First-principles data

- NaLi2Ag2F5 (#44): DFT (PBE) (remark: doubtful) hole conductivity effective mass (directional harmonic mean) 2.529 m_e
- SrCdSbF (#129): RPBE (remark: doubtful) hole conductivity effective mass (directional harmonic mean) 0.291 m_e
- Mg3ZnO4 (#65): mBJ (remark: doubtful) hole conductivity effective mass (directional harmonic mean) 1.637 m_e
- WMoS2Te2 (#8): rev-vdW-DF2 hole conductivity effective mass (directional harmonic mean) 1.535 m_e
- r-boron nitride (#160), two-dimensional (2D) nanosheet, 2 layers: rVV10 hole conductivity effective mass (directional harmonic mean) 1.290 m_e
- PbF4 (lead tetrafluoride) (#139), two-dimensional (2D) nanosheet, 3 layers: PBE+D3(BJ) (remark: doubtful) hole conductivity effective mass (directional harmonic mean) 5.130 m_e
- HfZrBr4Cl4 (P2): optB88-vdW (remark: doubtful) hole conductivity effective mass (directional harmonic mean) 1.510 m_e
- α-platinum dioxide (#164), two-dimensional (2D) nanosheet, 1 layer: r2SCAN+D3(BJ) (remark: doubtful) hole conductivity effective mass (directional harmonic mean) 3.041 m_e
- Ge2BiSb3Te8 (#6): rev-vdW-DF2 (remark: doubtful: the gap is so narrow that the bands may be inverted) hole conductivity effective mass (directional harmonic mean) 0.147 m_e
- W2SSe3 (#10): PBE+D3(BJ) hole conductivity effective mass (directional harmonic mean) 0.804 m_e
- Ga2Te2S (#9): DFT (PBE) (remark: doubtful) hole conductivity effective mass (directional harmonic mean) 0.814 m_e
- SrPbLa4O8 (#38): BLYP hole conductivity effective mass (directional harmonic mean) 3.284 m_e
- Al4P2AsSb (#8): DFT (PBEsol) hole conductivity effective mass (directional harmonic mean) 0.246 m_e
- BaSrTi2O6 (I4mm): DFT (PBE) (remark: doubtful) hole conductivity effective mass (directional harmonic mean) 1.249 m_e
- MgZnIn4O8 (#216): DFT-LDA (remark: doubtful) hole conductivity effective mass (directional harmonic mean) 1.722 m_e
- ScInGaAlSe6 (#146): DFT (PBEsol) hole conductivity effective mass (directional harmonic mean) 0.799 m_e, excess enthalpy over a mechanical mixture of R3 In2GaAlSe6 and R3 Sc2GaAlSe6 -0.894 meV per atom
- Pb5Se4Te (C2/m): DFT (PBE) (remark: doubtful) hole conductivity effective mass (directional harmonic mean) 0.101 m_e
- In3GaSc2N6 (#8): DFT (PBEsol) hole conductivity effective mass (directional harmonic mean) 0.978 m_e
- BiTeI (bismuth telluroiodide) (#156), two-dimensional (2D) nanosheet, 3 layers: PBEsol+D3(BJ) hole conductivity effective mass (directional harmonic mean) 0.890 m_e
- Al5GaP2As3Sb (#8): DFT-LDA hole conductivity effective mass (directional harmonic mean) 0.260 m_e
- YScInN3 (C2/m): DFT (PBEsol) (remark: doubtful) hole conductivity effective mass (directional harmonic mean) 0.480 m_e
- CdSiCl6 (R3): rev-vdW-DF2 (remark: doubtful) hole conductivity effective mass (directional harmonic mean) 2.801 m_e
- HfGeSn4N8 (Pm): DFT (PBEsol) (remark: doubtful) hole conductivity effective mass (directional harmonic mean) 1.477 m_e
- HfZrP2Cl2 (#6), two-dimensional (2D) nanosheet, 2 layers: DFT-LDA (remark: doubtful) hole conductivity effective mass (directional harmonic mean) 1.533 m_e
- SrH4O3 (#26): PBE+D3(BJ) (remark: doubtful) hole conductivity effective mass (directional harmonic mean) 3.106 m_e
- YScNb2O8 (#3): DFT (PBE) hole conductivity effective mass (directional harmonic mean) 2.422 m_e
- Pb3Cd3Se2STe3 (Cm): RPBE hole conductivity effective mass (directional harmonic mean) 0.473 m_e, excess enthalpy over a mechanical mixture of R3m PbCdSeTe and R3m PbCdSTe 0.789 meV per atom
- Bi2Te3 (bismuth telluride) (#166), two-dimensional (2D) nanosheet, 2 layers: PBE+D3(BJ) hole conductivity effective mass (directional harmonic mean) 0.271 m_e
- MgGe2O5 (#2): DFT (PBE) (remark: doubtful) hole conductivity effective mass (directional harmonic mean) 2.969 m_e
- ZrSiC2 (#186): DFT (PBEsol) hole conductivity effective mass (directional harmonic mean) 0.701 m_e
- Zr2SnSiO8 (#119): DFT (PBE) hole conductivity effective mass (directional harmonic mean) 3.528 m_e, G_Hill 63.33 GPa, E_VRH 170.6 GPa, elastic modulus C11 294.9 GPa, elastic modulus C12 96.78 GPa
- Hf2SiGeO8 (Immm): RPBE hole conductivity effective mass (directional harmonic mean) 1.724 m_e